Task: estimate the r2SCAN and r2SCAN+rVV10 result for SbPS in P1, No. 1.
Answer: refractive indices for light polarised (at θ = 63° from z and φ = 64° from x) 2.901, refractive indices for light polarised (at θ = 55° from z and φ = 175° from x) 3.101 and refractive indices for light polarised (at θ = 47° from z and φ = −55° from x) 3.256

Task: estimate the r2SCAN meta-GGA result for LBO (LBO).
Answer: powder d 0.66 pm/V, largest d with pump and harmonic polarised alike 0.98 pm/V and Miller ratio 0.172 pm/V

Q: What does r2SCAN+rVV10 give for pyrite-type CdSe2 in Pa-3, No. 205?
A: The rms displacement along one axis at 298 K (Cd) is 0.135 Å and the rms displacement along one axis at 298 K (Se) is 0.107 Å.

Measurements on Co2B (I4/mcm) find a thermal conductivity of 14 W/(m K).
Q: What does r2SCAN meta-GGA give for dicobalt boride in I4/mcm, No. 140 (temp. 300 K) (remark: metallic, and in good metals electrons carry most of the heat; the lattice part leaves out scattering by electrons, so may be too high)?
A: The electronic thermal conductivity by Wiedemann Franz at 300 K (PBEsol) is 49 W/(m K), the lattice thermal conductivity is 16 W/(m K), the isotopically pure lattice thermal conductivity is 16 W/(m K), the lattice thermal conductivity in 100 nm grains is 10 W/(m K), the lattice thermal diffusivity is 4.1 mm²/s, the isochoric heat capacity is 3.93 MJ/(m³ K) and the heat capacity weighted anharmonic linewidth percent of frequency is 2.3.